* a-InGaZnO4 (low density, 5.24 g/cc), H atom (neighbours In at 1.86 Å (which has 4 O), In at 1.94 Å (5 O); nearest O at 2.71 and 2.79 Å) at an O vacancy holding one H (charge +1; as H on metal; the missing O was bonded to 2 In and 1 Zn; nearest metals In at 2.0 Å, In at 2.1 Å, Zn at 2.2 Å, Zn at 3.1 Å and Ga at 3.2 Å): HSE06 on r2SCAN geometries (remark: such values missed their lab check, which had only other elements; a learned potential made the glass) quadrupole coupling C_Q of ²H 0.069 MHz, field-gradient asymmetry η 0.05
* gaseous BCl2(OH)⁺, doublet, cation of: dichloro(hydroxy)borane: ωB97X-D3(BJ) shortest B-Cl distance (center to ligand) 1.770 Å, longest B-Cl distance (center to ligand) 1.778 Å, B-O distance 1.295 Å, Cl-B-Cl angle 95 degrees, smallest Cl-B-O angle 128 degrees, largest Cl-B-O angle 137 degrees
* (001) slab in vacuum with 4 cation layers cleaved from bulk α-PbO2-type SnO2 (space group Pbcn), Miller indices referred to a 4.7 × 5.7 × 5.2 Å cell, clean surface: r2SCAN+rVV10 (remark: not checked against measurements; it may have no barrier to the lower form; only metastable) mean bond length in cation layer 1 (counted from the face with the higher vacuum level) 2.044 Å, mean bond length in cation layer 2 (counted from the face with the higher vacuum level) 2.057 Å, mean bond length in cation layer 3 (counted from the face with the higher vacuum level) 2.063 Å, mean bond length in cation layer 4 (counted from the face with the higher vacuum level) 2.041 Å
* cyclo[C(C(CH3)2)CHCHC(CH3)CHCH]* + O* → cyclo[C(C(CH2)(CH3))CHCHC(CH3)CHCH]* + OH* on Ru(0001): RPBE//rev-vdW-DF2 (remark: not checked against measurements) reaction energy (each species adsorbed separately) 0.36 eV
* a-InGaO (In:Ga = 2:1), Ga atom (bonded to 4 O; to 5 O without the defect; 2.23 Å from the defect) at an O vacancy (charge +2; the missing O was bonded to 2 In and 2 Ga; nearest metals Ga at 2.2 Å, In at 2.6 Å, In at 2.7 Å, Ga at 2.7 Å and Ga at 3.4 Å): DFT-r2SCAN (remark: such values missed their lab check; a learned potential made the glass) quadrupole coupling C_Q of ⁷¹Ga 17.6 MHz, field-gradient asymmetry η 0.25
* bare (0001) surface of α-Al2O3, Ga atom (in CH3Ga; bonded to C, and to 3 O of the surface) of reacted GaMe3 (split into CH3Ga (on O) and 2 × CH3 (on Al)), surface concentration Γ = 0.73 nm⁻²: HSE06 ΔSCF on r2SCAN+rVV10 geometries (remark: not checked against measurements; other products may be lower) core-level Ga 2p3/2 binding-energy shift (relative to Ga bonded to 3 C in gaseous GaMe3) -0.18 eV
* model 3 of the SiO2/Si(001) interface, Si dangling bond (backed by three Si, a centre of the Pb family) near the interface, 0.9 Å into the Si from interface 1, total charge 0, reaction: Si• + H2 → Si-H + H: HISS (remark: one path at one site in one model; the released atom ends up bonded, not free; the same calculation in HSE06 missed its lab check) energy of the initial state relative to the neutral dangling bond alone and H2 in the gas 0.09 eV, energy of the transition state relative to the neutral dangling bond alone and H2 in the gas 1.17 eV, energy of the final state relative to the neutral dangling bond alone and H2 in the gas 0.66 eV, reaction energy from separated reactants to separated products 1.02 eV
* gaseous Ru(CO)5, 10 Pa in 100 Pa of N2: unimolecular rate theory on ωB97M-V//PBE0-D3(BJ) (remark: this method missed its lab check on main-group rates) log10 of an upper bound on the total one-step unimolecular decomposition rate in s⁻¹ (100 °C) 0.8, log10 of an upper bound on the total one-step unimolecular decomposition rate in s⁻¹ (200 °C) 3.6, log10 of an upper bound on the total one-step unimolecular decomposition rate in s⁻¹ (300 °C) 5.0, log10 of an upper bound on the total one-step unimolecular decomposition rate in s⁻¹ (400 °C) 5.8, temperature at which an upper bound on the total one-step unimolecular decomposition rate reaches 0.01 s⁻¹ 45 °C
* anion dissociation (RuClBr3⁻ → RuBr3 + Cl⁻, gas phase): ωB97M-V//ωB97X-D3(BJ) (remark: not checked against measurements; a ground state's spin is unsure) dissociation energy at 0 K 2.98 eV
* Si3N4 glass, reaction Si-N + HCl → Si-Cl + H-N of one molecule with one Si-N bond, at one 1.66 Å bond picked for a low product, with the attacked Si bonded to 4 N, and the leaving N to 3 Si at angles of 113° and 121° to the bond, before the molecule comes: r2SCAN+rVV10 (remark: a learned potential made the glass) Bader charge of the attacked Si 3.05 e, Bader charge of the leaving N -2.33 e
* an O vacancy with added N near the interface of amorphous HfO2 on amorphous In2O3, 1.3 Å into the amorphous In2O3 from interface 1: TASK (remark: one site in one model; a metastable level in HSE06; the glass itself may hold the carrier; includes a wider rearrangement of the stack; the same calculation in HSE06 missed its lab check) transition level above valence band of amorphous In2O3 (+2/+1) 1.16 eV, transition level above valence band of amorphous In2O3 (+1/0) 1.48 eV
* bare Cu(111), reaction [C2F3O2]* + HfCl4 → Cl* + [C2F3O2]HfCl3* at a full inhibitor layer of CF3COOH (bound by CF3COOH → C2O2F3* + ½ H2; 6.1 per nm²), less one molecule per cell,, 1.48 nm² cell, gas at 10 Pa: transition-state theory on r2SCAN+rVV10 (remark: not checked against measurements; from a constrained structure, not a true saddle; the top may be a constrained point on the way into the layer; with estimated vibrations) log10 of the prefactor of the reaction from the adsorbed state in s⁻¹ (250 °C) 13.6, log10 of the rate constant of the reaction from the adsorbed state in s⁻¹ (250 °C) 9.5